Within r²SCAN+rVV10, the reaction Hf(MeCp)2Me2 → C14H19Hf* + H* (by C-H scission, on the surface's metal atoms; Hf(MeCp)2Me2 = dimethylbis(methylcyclopentadienyl)hafnium) on clean TiN(100) (1.78 nm² cell) (remark: this method missed its lab check on barriers) is found to have an activation barrier from the adsorbed state of 1.47 eV and a transition-state energy relative to the separated reactants of 0.24 eV.
The reaction MoH2(C5H5)* + H2 → MoH3* + CpH on methylated amorphous SiO2 (a model of SiOCH), with 2.8 Si-CH3 and 1.4 OH per nm², carrying the product of O-H* + MoCp2H2 → O-MoH2(C5H5)* + CpH (1.45 nm² cell, gas at 10 Pa) was studied in transition-state theory on rev-vdW-DF2//r²SCAN+rVV10 (remark: not checked against measurements; a higher saddle may lie on the way; an unconfirmed saddle; one patch of a glass that a learned potential made; the slab may have a lower form), where its common logarithm of the net per-site reaction rate in s⁻¹ at 150 °C, competition from other reactions ignored equals -30.0, its common logarithm of the net per-site reaction rate in s⁻¹ at 250 °C, competition from other reactions ignored equals -22.7, its common logarithm of the net per-site reaction rate in s⁻¹ at 350 °C, competition from other reactions ignored equals -17.7 and its common logarithm of the net per-site reaction rate in s⁻¹ at 450 °C, competition from other reactions ignored equals -14.2.